Relaxed structures from a DFT study of the P vacancy at the perfect screw dislocation in InP (F-43m)

They can include metastable forms and reference structures, such as a clean host or a free molecule. Learned potentials proposed many of the starting structures, and made any amorphous part.

The defect in the dipole's cell (In288P287, charge -3), relaxed in r2SCAN:
575
Lattice="22.1075 -20.4519 2.0873 21.4886 20.4519 -2.0897 0 0 16.707" pbc="T T T"
In 31.325 10.63 -1.011
P 14.398 9.738 -0.807
P 28.907 9.811 -0.795
In 14.395 7.186 -0.713
P 26.514 6.409 -0.615
P 21.653 9.803 -0.567
In 16.804 10.609 -0.636
In 24.065 10.669 -0.612
P 16.799 13.159 -0.593
In 26.461 14.099 -0.63
P 19.258 6.377 -0.549
In 21.67 7.245 -0.53
P 24.051 13.23 -0.53
In 19.199 14.033 -0.496
P 19.18 16.585 -0.323
In 21.572 17.466 -0.305
In 42.331 0.416 0.045
P 21.481 20.013 -0.006
P 39.951 -0.47 0.053
In 6.013 0.499 0.115
In 34.817 0.427 0.154
In 31.944 0.02 0.274
In 14.695 -3.072 0.408
In 29.186 -2.882 0.417
P 5.919 3.039 0.418
In 37.441 3.817 0.506
P 12.343 -4.046 0.742
P 35.069 2.99 0.746
In 8.327 3.859 0.675
P 31.65 -7.162 0.811
In 12.281 -6.566 0.827
P 8.335 6.424 0.773
In 32.56 7.202 0.932
P 10.754 9.797 0.993
P 32.55 9.777 1.042
In 10.751 7.237 1.115
P 9.835 -7.255 1.194
In 34.036 -6.207 1.214
P 33.994 -3.64 1.215
In 30.225 3.79 1.195
P 30.149 6.373 1.213
In 13.175 10.626 1.237
In 27.704 10.679 1.32
P 13.233 2.895 1.37
P 15.62 6.343 1.41
P 27.696 13.25 1.421
P 11.146 -0.611 1.521
In 18.032 7.209 1.523
In 25.302 7.263 1.473
P 18.021 9.764 1.467
P 25.285 9.828 1.463
In 20.429 10.635 1.523
In 15.569 14.022 1.482
In 7.335 -2.879 1.573
P 27.784 2.993 1.596
In 15.633 3.786 1.572
P 22.885 6.403 1.563
P 20.416 13.191 1.589
In 22.82 14.063 1.579
P 4.94 -3.791 1.656
In 36.396 -2.996 1.699
P 20.504 2.969 1.723
In 22.915 3.843 1.705
P 22.787 16.617 1.764
In 27.828 0.42 1.899
P 25.409 -0.41 2.025
In 13.457 0.387 1.996
In 20.604 0.422 2.035
P 18.204 -0.461 2.097
P 36.312 -0.443 2.099
In 2.369 0.454 2.097
P 7.231 -0.356 2.18
In 38.705 0.403 2.159
P 20.801 -17.484 2.425
In 23.198 -16.601 2.423
P 23.109 -3.825 2.367
In 18.281 -3.011 2.371
In 25.521 -2.946 2.408
In 23.145 -6.377 2.549
P 15.88 -3.89 2.521
P 38.677 2.95 2.549
In 4.716 3.88 2.524
P 23.185 -14.043 2.569
In 18.35 -13.227 2.623
In 25.591 -13.169 2.64
In 20.748 -9.806 2.613
P 20.735 -7.25 2.551
P 30.491 -3.738 2.637
P 15.95 -14.072 2.744
P 18.342 -10.669 2.677
P 25.595 -10.61 2.66
P 28.013 -7.17 2.692
In 15.889 -6.448 2.666
In 11.031 -3.018 2.701
In 28.005 -9.722 2.793
P 9.554 3.126 2.835
In 13.482 -9.865 2.898
P 13.486 -7.304 2.929
In 30.439 -6.29 2.862
In 33.8 3.808 2.872
P 33.781 6.379 2.998
In 31.345 0.486 3.118
In 9.479 0.59 3.091
In 31.332 10.656 3.163
P 35.278 -7.279 3.274
In 8.624 -6.337 3.326
P 31.378 3.053 3.336
P 11.987 6.354 3.257
In 28.941 7.232 3.331
In 32.909 -2.98 3.437
In 11.99 3.785 3.382
P 14.385 9.765 3.372
P 28.918 9.809 3.375
P 8.658 -3.759 3.525
In 14.399 7.207 3.466
In 16.799 10.614 3.543
In 26.457 14.088 3.54
P 19.248 6.361 3.629
P 26.515 6.419 3.552
In 21.66 7.234 3.645
P 21.648 9.794 3.61
In 24.06 10.66 3.564
P 16.788 13.168 3.583
P 24.047 13.221 3.646
P 37.693 -3.882 3.735
P 16.856 2.926 3.711
In 26.553 3.854 3.661
In 19.193 14.037 3.685
In 3.696 -2.953 3.793
P 24.134 3.002 3.804
In 19.271 3.803 3.784
In 40.077 -3.007 3.873
P 19.171 16.59 3.869
In 21.565 17.47 3.885
P 29.05 -0.361 4.047
P 21.821 -0.437 4.13
In 16.897 0.388 4.122
In 24.214 0.452 4.086
P 14.456 -0.483 4.242
P 40.018 -0.46 4.176
P 3.528 -0.417 4.178
In 42.396 0.42 4.204
P 21.468 20.016 4.205
In 35.273 0.371 4.306
In 5.899 0.456 4.256
In 21.898 -2.983 4.433
P 24.426 -17.45 4.492
In 19.583 -16.639 4.547
P 19.495 -3.866 4.468
P 26.754 -3.78 4.543
In 19.521 -6.42 4.636
In 14.627 -3.03 4.581
In 29.173 -2.88 4.595
P 5.943 3.019 4.598
P 19.567 -14.077 4.695
P 26.806 -14.017 4.735
In 21.97 -13.204 4.667
P 21.964 -10.644 4.704
In 24.374 -9.77 4.736
P 17.116 -7.292 4.74
P 24.365 -7.213 4.658
In 26.781 -6.332 4.746
In 37.424 3.776 4.68
In 17.12 -9.85 4.78
P 32.97 -0.634 4.763
In 14.711 -13.271 4.865
In 29.214 -13.158 4.915
P 14.716 -10.712 4.947
P 29.214 -10.607 4.901
P 12.188 -3.776 4.891
P 35.032 2.899 4.889
In 8.326 3.968 4.897
P 31.644 -7.239 5.003
In 12.226 -6.373 4.995
P 8.318 6.498 4.965
In 31.637 -9.788 5.131
In 32.545 7.222 5.119
P 10.754 9.792 5.181
P 32.543 9.792 5.22
In 10.757 7.237 5.294
P 9.829 -7.221 5.373
In 34.095 -6.545 5.389
P 30.132 6.401 5.417
P 34.147 -4.036 5.457
In 30.147 3.821 5.464
In 13.178 10.595 5.458
In 27.695 10.674 5.485
P 13.217 2.833 5.584
P 15.61 6.325 5.589
In 25.298 7.256 5.648
P 18.016 9.759 5.643
P 25.281 9.82 5.637
P 27.68 13.237 5.597
In 7.356 -2.924 5.726
P 22.882 6.401 5.737
In 18.025 7.199 5.702
In 20.428 10.632 5.701
In 15.577 13.996 5.681
P 4.945 -3.807 5.829
In 36.489 -3.073 5.846
P 27.726 3.026 5.777
In 15.62 3.759 5.764
P 20.415 13.19 5.767
In 22.823 14.063 5.755
P 20.505 2.968 5.894
In 22.916 3.844 5.877
P 22.795 16.62 5.944
In 9.454 0.553 6.045
In 27.802 0.477 6.075
P 18.196 -0.473 6.191
P 25.392 -0.399 6.206
In 20.586 0.419 6.169
P 36.559 -0.541 6.279
P 7.113 -0.415 6.311
In 38.884 0.39 6.327
In 2.367 0.451 6.32
In 13.355 0.35 6.43
P 23.108 -3.826 6.549
In 18.26 -3.019 6.527
P 20.819 -17.483 6.604
In 23.21 -16.604 6.599
In 25.519 -2.936 6.585
P 23.191 -14.047 6.747
P 20.731 -7.257 6.735
In 23.142 -6.38 6.729
P 15.863 -3.904 6.652
P 38.686 2.926 6.714
In 4.715 3.877 6.679
In 18.336 -13.248 6.801
In 25.596 -13.171 6.821
P 25.588 -10.617 6.838
In 20.741 -9.815 6.794
In 15.885 -6.459 6.825
P 30.406 -3.802 6.799
P 15.932 -14.109 6.929
P 18.333 -10.685 6.861
P 27.99 -7.203 6.867
In 13.476 -9.861 7.038
In 28.002 -9.755 6.969
P 13.472 -7.3 7.027
In 30.413 -6.351 7.036
P 32.961 -0.631 7.02
P 9.543 2.99 6.966
In 11.037 -3.126 7.134
In 33.742 3.756 7.054
P 33.767 6.338 7.158
In 31.321 10.643 7.349
In 32.839 -3.15 7.421
P 11.973 6.345 7.434
P 35.281 -7.315 7.548
In 8.604 -6.358 7.516
P 31.328 2.988 7.548
In 11.943 3.782 7.537
In 28.909 7.274 7.512
P 11.149 -0.608 7.614
P 14.391 9.737 7.571
P 28.9 9.834 7.555
P 8.609 -3.796 7.738
P 26.5 6.421 7.736
In 14.394 7.183 7.65
In 16.801 10.601 7.727
In 24.069 10.664 7.741
In 26.464 14.092 7.721
P 19.262 6.375 7.808
In 21.675 7.24 7.827
P 21.656 9.799 7.788
P 16.79 13.154 7.779
P 24.053 13.225 7.824
P 16.895 2.939 7.895
In 26.53 3.859 7.877
In 19.192 14.029 7.867
P 37.669 -3.911 7.957
In 3.707 -2.944 7.968
P 24.114 3.001 7.987
In 19.299 3.822 7.964
In 40.054 -3.022 8.069
P 19.157 16.58 8.058
In 21.554 17.459 8.063
P 28.879 -0.435 8.22
P 21.757 -0.435 8.304
In 35.131 0.305 8.253
In 17.11 0.409 8.3
In 24.156 0.45 8.255
P 14.773 -0.527 8.396
P 39.982 -0.482 8.434
P 3.61 -0.405 8.37
In 42.357 0.41 8.419
P 21.46 20.004 8.386
In 6.009 0.495 8.476
In 31.218 0.554 8.478
P 19.46 -3.866 8.636
In 21.864 -2.983 8.598
P 24.423 -17.45 8.677
In 19.586 -16.64 8.72
P 26.726 -3.806 8.716
In 21.967 -13.212 8.841
P 24.354 -7.229 8.836
In 19.501 -6.422 8.812
In 14.696 -3.069 8.763
In 29.149 -2.938 8.81
P 5.918 3.035 8.777
In 37.394 3.731 8.838
P 19.564 -14.083 8.87
P 26.808 -14.019 8.916
P 21.959 -10.655 8.881
In 24.368 -9.782 8.916
P 17.092 -7.291 8.918
In 26.767 -6.354 8.926
In 14.689 -13.269 9.041
In 17.1 -9.854 8.958
P 35 2.82 9.025
In 8.326 3.854 9.031
In 29.21 -13.142 9.128
P 14.685 -10.696 9.121
P 29.213 -10.594 9.094
P 12.344 -4.042 9.096
P 8.332 6.418 9.131
P 31.627 -7.226 9.186
In 12.281 -6.562 9.183
In 31.641 -9.78 9.317
In 32.561 7.212 9.297
P 10.751 9.784 9.359
P 32.551 9.784 9.398
In 10.75 7.226 9.476
P 9.835 -7.246 9.55
In 34.032 -6.395 9.581
P 34.007 -3.833 9.628
In 30.144 3.939 9.643
P 30.12 6.481 9.591
In 13.164 10.632 9.618
P 13.235 2.896 9.728
In 27.703 10.68 9.683
P 15.621 6.345 9.772
In 25.304 7.263 9.84
P 18.022 9.763 9.827
P 25.287 9.827 9.82
P 27.698 13.25 9.777
In 7.336 -2.88 9.928
P 11.15 -0.609 9.877
In 15.635 3.787 9.931
P 22.889 6.398 9.923
In 18.034 7.207 9.88
In 20.432 10.632 9.879
P 20.416 13.187 9.946
In 15.553 14.027 9.851
In 22.821 14.057 9.933
P 4.942 -3.797 10.011
In 36.416 -3.03 10.028
P 27.749 3.006 9.952
P 20.513 2.966 10.085
In 22.925 3.838 10.078
P 22.785 16.611 10.121
In 27.699 0.436 10.292
P 36.225 -0.503 10.44
P 25.313 -0.42 10.379
In 13.461 0.388 10.352
In 20.612 0.419 10.41
P 18.21 -0.463 10.459
P 7.233 -0.357 10.537
In 2.352 0.446 10.468
In 38.644 0.363 10.508
P 23.066 -3.844 10.709
In 18.282 -3.014 10.729
In 25.467 -2.957 10.744
P 20.804 -17.49 10.786
In 23.2 -16.605 10.782
P 23.18 -14.049 10.927
P 20.716 -7.272 10.904
In 23.124 -6.394 10.902
P 15.881 -3.891 10.876
P 38.633 2.913 10.895
In 4.711 3.875 10.881
In 18.319 -13.271 10.976
In 25.586 -13.177 10.998
P 18.321 -10.706 11.03
P 25.585 -10.62 11.017
In 20.728 -9.831 10.967
P 27.991 -7.187 11.048
In 15.89 -6.449 11.022
P 30.432 -3.766 10.974
P 15.913 -14.145 11.088
In 11.034 -3.016 11.057
In 27.995 -9.736 11.154
In 30.413 -6.313 11.222
P 9.555 3.127 11.191
In 33.783 3.738 11.227
In 13.484 -9.863 11.255
P 13.486 -7.303 11.284
In 31.324 0.52 11.334
P 33.784 6.325 11.33
In 9.482 0.592 11.445
In 31.334 10.658 11.524
P 11.988 6.356 11.617
P 35.25 -7.267 11.7
In 8.625 -6.334 11.683
In 32.836 -2.962 11.733
P 31.353 3.071 11.685
In 11.991 3.787 11.739
In 28.933 7.254 11.743
P 14.381 9.778 11.742
P 28.916 9.826 11.75
In 14.396 7.218 11.825
P 8.661 -3.757 11.88
P 26.515 6.417 11.922
In 16.797 10.622 11.898
In 24.063 10.658 11.922
P 16.782 13.174 11.943
In 26.46 14.086 11.896
P 19.252 6.358 11.985
In 21.664 7.232 12.003
P 21.652 9.791 11.964
P 24.051 13.218 11.999
In 19.187 14.041 12.038
P 37.612 -3.88 12.133
In 3.695 -2.959 12.147
P 16.861 2.923 12.066
In 19.276 3.8 12.143
In 26.574 3.851 12.057
In 40.01 -3.013 12.242
P 24.152 2.996 12.177
P 19.152 16.593 12.217
In 21.549 17.469 12.233
P 29.03 -0.358 12.333
P 3.529 -0.422 12.536
P 21.839 -0.437 12.508
In 16.903 0.386 12.482
In 24.241 0.446 12.501
P 21.445 20.016 12.546
P 14.46 -0.483 12.598
P 39.901 -0.47 12.572
In 42.303 0.402 12.575
In 5.899 0.456 12.612
In 35.043 0.268 12.696
P 19.496 -3.872 12.825
In 21.899 -2.986 12.795
P 24.419 -17.457 12.852
In 19.546 -16.664 12.895
P 26.683 -3.792 12.863
In 14.632 -3.03 12.938
In 29.085 -2.884 12.915
P 32.754 -0.745 12.93
P 19.544 -14.1 13.049
In 21.949 -13.221 13.021
P 24.346 -7.227 13.009
In 19.518 -6.427 12.992
P 5.944 3.019 12.953
In 37.38 3.736 13.041
P 26.803 -14.022 13.091
P 21.947 -10.661 13.058
In 17.114 -9.864 13.134
In 24.358 -9.782 13.091
P 17.113 -7.304 13.094
In 26.759 -6.339 13.1
In 14.704 -13.298 13.216
P 12.191 -3.775 13.246
P 34.999 2.84 13.245
In 29.211 -13.159 13.271
P 14.712 -10.734 13.297
P 29.21 -10.609 13.259
In 8.326 3.973 13.251
P 8.32 6.504 13.319
P 31.631 -7.232 13.354
In 12.228 -6.372 13.35
In 31.632 -9.776 13.487
In 32.556 7.194 13.468
P 10.754 9.812 13.535
In 10.757 7.255 13.649
P 32.549 9.771 13.566
P 9.831 -7.219 13.73
In 34.042 -6.416 13.795
P 30.155 6.353 13.786
In 13.167 10.65 13.814
P 33.982 -3.903 13.886
P 13.216 2.833 13.937
In 30.235 3.753 13.914
P 15.612 6.322 13.938
In 27.694 10.678 13.857
In 25.3 7.255 14.016
P 18.02 9.76 13.992
P 25.281 9.819 13.997
P 27.68 13.241 13.958
In 15.566 14.032 14.033
In 7.359 -2.924 14.079
In 15.619 3.758 14.114
P 22.884 6.399 14.096
In 18.025 7.201 14.052
In 20.429 10.634 14.05
P 20.42 13.192 14.112
In 22.826 14.066 14.104
P 4.95 -3.809 14.18
In 36.357 -3.034 14.248
P 27.781 3.007 14.15
In 22.925 3.841 14.241
P 20.512 2.966 14.253
P 22.8 16.623 14.282
In 9.456 0.556 14.398
In 20.598 0.417 14.54
In 27.979 0.458 14.507
P 18.205 -0.475 14.551
P 25.51 -0.386 14.591
P 7.118 -0.415 14.662
In 38.663 0.354 14.726
In 2.349 0.451 14.666
P 36.291 -0.519 14.765
In 13.353 0.35 14.783
P 23.12 -3.822 14.909
In 18.268 -3.021 14.886
In 25.535 -2.929 14.949
P 20.785 -17.497 14.956
In 23.183 -16.618 14.951
P 15.87 -3.906 15.007
P 30.297 -3.788 15.048
In 4.71 3.881 15.03
P 23.178 -14.059 15.098
P 20.732 -7.26 15.09
In 23.143 -6.378 15.086
P 38.65 2.917 15.081
In 18.319 -13.264 15.159
In 25.583 -13.179 15.173
P 18.327 -10.698 15.216
P 25.578 -10.625 15.19
In 20.735 -9.82 15.15
P 27.979 -7.206 15.213
In 15.887 -6.462 15.179
P 15.917 -14.139 15.282
In 27.99 -9.753 15.323
P 9.544 2.992 15.319
In 13.478 -9.869 15.389
P 13.474 -7.306 15.378
In 30.394 -6.306 15.366
In 33.738 3.735 15.441
In 11.037 -3.127 15.487
P 33.775 6.329 15.51
In 32.546 -2.487 15.579
P 11.973 6.351 15.784
P 35.261 -7.254 15.914
In 8.604 -6.358 15.872
P 31.439 2.689 15.895
In 11.942 3.787 15.888
In 28.934 7.244 15.873
P 11.148 -0.609 15.965
P 8.609 -3.796 16.092
P 16.891 2.937 16.244
In 26.557 3.841 16.231
P 37.644 -3.88 16.311
In 3.711 -2.941 16.313
P 24.133 2.996 16.343
In 19.293 3.824 16.312
In 40.03 -3.014 16.417
P 29.234 -0.355 16.638
In 17.104 0.408 16.649
In 24.215 0.442 16.614
P 14.769 -0.53 16.747
P 3.614 -0.4 16.706
P 21.799 -0.429 16.663
P 24.416 -17.449 17.024
P 19.479 -3.858 16.996
In 21.887 -2.977 16.962
In 19.552 -16.656 17.072
P 26.761 -3.787 17.079
P 19.558 -14.091 17.225
In 21.96 -13.215 17.192
P 21.962 -10.654 17.234
P 24.366 -7.219 17.19
In 19.508 -6.415 17.167
P 26.812 -14.013 17.266
In 17.103 -9.849 17.311
In 24.37 -9.775 17.267
P 17.098 -7.285 17.272
In 26.783 -6.336 17.274
In 14.692 -13.27 17.396
P 29.226 -10.574 17.443
In 29.214 -13.125 17.479
P 14.689 -10.694 17.472
In 31.651 -9.722 17.662
